Q: What does r2SCAN+rVV10 give for CrTeSe4 [#10]?
A: The rms displacement at 298 K (Se, a) is 0.108 Å, the rms displacement at 298 K (Se, b) is 0.093 Å and the rms displacement at 298 K (Se, c) is 0.099 Å.